{"formula": "a-C₆₅B₂₅N₁₀ (density 3.435 g/cm³)", "xc": "r2SCAN+rVV10", "remark": "a learned potential made the glass", "Young's modulus [GPa]": 809, "mean number of nearest neighbours": 4.06, "mean bond distance [angstrom]": 1.546, "ΔE_f [eV atom⁻¹]": 0.412, "scalar pressure [GPa]": 41}